Simulation summary

Q: What does DFT (r2SCAN) give for neutral interstitial La in La₃Pt₄Ge₂Si₂ in Immm (33-atom cell)?
A: The largest shift of a host atom is 1.355 Å.

Q: What does DFT (r2SCAN) give for a neutral Li interstitial defect in GaGe₂Sb in I-42d (32-atom cell)?
A: The largest shift of a host atom is 0.089 Å.

Task: estimate the hybrid DFT (HSE06) result for a neutral O interstitial defect in ScAl₃N₄ in Amm2 (64-atom cell).
Answer: largest shift of a host atom 0.770 Å

Q: What does DFT (r2SCAN) give for neutral interstitial Y in Y₂Au₂In in P4/mbm (30-atom cell)?
A: The largest shift of a host atom is 0.977 Å.

Task: estimate the DFT (PBEsol) result for a neutral Li interstitial defect in SnGe₂SiO₈ in Cmmm (24-atom cell).
Answer: largest shift of a host atom 0.166 Å

Task: estimate the DFT (PBEsol) result for a neutral Mn vacancy in BaMn₂As₂O in P4/mmm (24-atom cell).
Answer: largest shift of a host atom 0.148 Å

Task: estimate the DFT (r2SCAN) result for a neutral O interstitial in BaCuN in P-1 (36-atom cell).
Answer: largest shift of a host atom 0.304 Å

Task: estimate the DFT (r2SCAN) result for a neutral Cd interstitial in Cd6S2Se3Te in Pm (24-atom cell).
Answer: largest shift of a host atom 0.202 Å